Simulation summary

a Si dangling bond (backed by three N) with added H near the interface of Si3N4 on the polar faces of GaN, 1.0 Å into the amorphous Si3N4 from interface 2, the N face, (000-1), of GaN against Si3N4 / DFT-HSE06 (remark: one site in one model; shallow levels aren't counted; a lower structure may be missing; a form with H as a separate proton is probably lower) / defect charge q stable over the whole GaN bandgap 0.00 e